Computed values

Calculations on ScAlO3 (C2/m) with r2SCAN yield a density of 3.55 g/cm³, an energy above competing phases of 30 meV/atom and a cohesive energy of 6.78 eV/atom. In experiments on ScAlO3 (perovskite, Pnma), the density is 4.28 g/cm³. With r2SCAN, we obtain for MgPdAs (I4/mmm, no. 139) a density of 6.04 g/cm³, an energy above competing phases of 249 meV/atom, a cohesive energy of 3.28 eV/atom and a states at Fermi level of 0.21 per eV per atom. Calculations on NaBi₃ (Pmmm, no. 47) with r2SCAN+rVV10 yield a density of 8.64 g/cm³, an energy above competing phases of 51 meV/atom, a cohesive energy of 2.33 eV/atom and a states at Fermi level of 0.39 per eV per atom. Calculations on CdIn₃AsSe₄ (P1, no. 1) with r2SCAN+rVV10 yield a density of 5.48 g/cm³, an energy above competing phases of 8 meV/atom and a cohesive energy of 3.20 eV/atom. Calculations on Ti₂Nb₃W₅Si₈N₂₂ (P-6m2, no. 187) with r2SCAN yield a density of 7.28 g/cm³, an energy above competing phases of 30 meV/atom and a states at Fermi level of 0.15 per eV per atom. With r2SCAN, we obtain for ThB12 (Fm-3m) a density of 5.48 g/cm³, an energy above competing phases of 27 meV/atom, a cohesive energy of 6.43 eV/atom and a states at Fermi level of 0.12 per eV per atom. Calculations on MgCd₄S₅ (I-4, no. 82) with r2SCAN+rVV10 yield a density of 4.31 g/cm³, an energy above competing phases of 13 meV/atom and a cohesive energy of 3.20 eV/atom. Calculations on HgSeS (P213) with r2SCAN+rVV10 yield a density of 7.30 g/cm³, an energy above competing phases of 127 meV/atom and a cohesive energy of 2.22 eV/atom. With r2SCAN, we obtain for Mn₂Fe₃Co₃ (Pmmm, no. 47) a density of 7.98 g/cm³, an energy above competing phases of 103 meV/atom, a cohesive energy of 4.43 eV/atom and a states at Fermi level of 0.51 per eV per atom. With r2SCAN, we obtain for InAl₃SbAs₃ (R3m, no. 160) a density of 4.38 g/cm³, an energy above competing phases of 78 meV/atom and a cohesive energy of 3.49 eV/atom. With r2SCAN, we obtain for La2MoO6 (I41/acd) a density of 5.78 g/cm³, an energy above competing phases of -56 meV/atom and a cohesive energy of 6.57 eV/atom. Calculations on Li₃BO (P-3m1, no. 164) with r2SCAN yield a density of 1.74 g/cm³, an energy above competing phases of 32 meV/atom, a cohesive energy of 4.00 eV/atom and a states at Fermi level of 0.05 per eV per atom. Calculations on ZnSc₄N₃ (P6₃/mmc, no. 194) with r2SCAN yield a density of 4.39 g/cm³, an energy above competing phases of 68 meV/atom, a cohesive energy of 5.66 eV/atom and a states at Fermi level of 0.38 per eV per atom. With r2SCAN, we obtain for SrCaNi2H6 (P4/mmm) a density of 4.56 g/cm³, an energy above competing phases of 18 meV/atom, a cohesive energy of 3.20 eV/atom and a states at Fermi level of 0.17 per eV per atom. With r2SCAN, we obtain for HfW6O12 (R-3) a density of 10.37 g/cm³, an energy above competing phases of 126 meV/atom and a cohesive energy of 6.78 eV/atom. Calculations on CsGeTe₂ (P2₁/c, no. 14) with r2SCAN+rVV10 yield a density of 4.56 g/cm³, an energy above competing phases of 20 meV/atom and a cohesive energy of 3.08 eV/atom.